DFT results

ScAl (space group Pm-3m), dissolved Bi, rich limits set by the pure elements or spontaneous vacancies, ignoring other compounds
functional: r2SCAN
remark: this method missed its lab check; may not be converged with the cell's size; this route is in doubt
Q (V_Sc mechanism, equilibrium, Sc-rich, from the most stable site): 4.46 eV
equilibrium Ea for Sc-vacancy-assisted diffusion from the ground-state site, Al-rich: 1.50 eV